Simulation summary

r2SCAN meta-GGA run on Cs2AgCl7 (space group I4/mmm), +1.6% uniaxial strain along [001] finished: minimum optical phonon frequency ω_min at the Γ point (imaginary modes negative) = 36.17 cm⁻¹
HSE06 hybrid DFT run on HfV2C2 (space group R-3m, no. 166) finished: minimum optical phonon frequency ω_min at the Γ point (imaginary modes negative) = 137.3 cm⁻¹
r2SCAN meta-GGA run on Re3SnGe2 (space group P6/mmm, no. 191), using the Mn3SnGe2 cell parameters finished: minimum optical phonon frequency ω_min at the Γ point (imaginary modes negative) = -77.15 cm⁻¹
DFT (PBEsol) run on Ga3AlAs3N (space group Pmm2), on the lattice of Ga3AlP3N finished: minimum optical phonon frequency ω_min at the Γ point (imaginary modes negative) = 52.98 cm⁻¹
r2SCAN meta-GGA run on ordered Mg0.2Cd0.2Hg0.6S (space group R3m, no. 160), (10-10) in-plane biaxial strain of -4.5% finished: minimum optical phonon frequency ω_min at the Γ point (imaginary modes negative) = 13.14 cm⁻¹
DFT (PBEsol) run on Na3Li3TePo2 (space group Imm2, no. 44), uniaxial strain ε = +1.5% along [001] finished: minimum optical phonon frequency ω_min at the Γ point (imaginary modes negative) = 40.91 cm⁻¹, mean high-frequency relative permittivity = 5.221, polarization-averaged long-wavelength refractive index = 2.285
HISS run on BeZn4S5 (space group I-4m2, no. 119) finished: minimum optical phonon frequency ω_min at the Γ point (imaginary modes negative) = 75.71 cm⁻¹
rVV10 run on ordered InTe0.5Se0.5 (space group Cm, no. 8), uniaxial strain ε = +3% along [010] (remark: doubtful: it relaxed to a cell whose proportions differ from the given one's by over 8%) finished: minimum optical phonon frequency ω_min at the Γ point (imaginary modes negative) = 46.52 cm⁻¹
HSE06 hybrid DFT run on LaNiAs (space group I4_1md, no. 109), using the LaPtAs cell parameters finished: minimum optical phonon frequency ω_min at the Γ point (imaginary modes negative) = 60.31 cm⁻¹
SOGGA run on KLaS2 (space group R-3m, no. 166), uniaxial strain ε = -3% along [1-100] finished: minimum optical phonon frequency ω_min at the Γ point (imaginary modes negative) = 96.57 cm⁻¹
optB88-vdW run on CoB (space group P-6m2, no. 187) finished: minimum optical phonon frequency ω_min at the Γ point (imaginary modes negative) = 516.0 cm⁻¹
DFT (PBEsol) run on Y2RuMg (space group P4/mmm, no. 123) finished: minimum optical phonon frequency ω_min at the Γ point (imaginary modes negative) = 84.56 cm⁻¹, phonon-limited basal-plane resistivity at 300 K = 29.04 μΩ-cm, phonon-limited resistivity along the c axis at 300 K = 19.89 μΩ-cm, total EPC strength λ = 0.296, electron MFP at 300 K = 7.122 nm
PET-OMat-S (machine-learned potential) run on L12 CoPd3 finished: minimum optical phonon frequency ω_min at the Γ point (imaginary modes negative) = 131.8 cm⁻¹
optPBE-vdW run on ZrRuNiZn (space group Pmmm, no. 47) finished: minimum optical phonon frequency ω_min at the Γ point (imaginary modes negative) = 129.1 cm⁻¹
r2SCAN meta-GGA run on Mg2Rh3In (space group Cmmm, no. 65), -2.25% axial strain along [100] at fixed cross-section finished: minimum optical phonon frequency ω_min at the Γ point (imaginary modes negative) = 90.32 cm⁻¹
HSE06 hybrid DFT run on LaLuS3 (space group Pnma, no. 62) finished: minimum optical phonon frequency ω_min at the Γ point (imaginary modes negative) = 32.65 cm⁻¹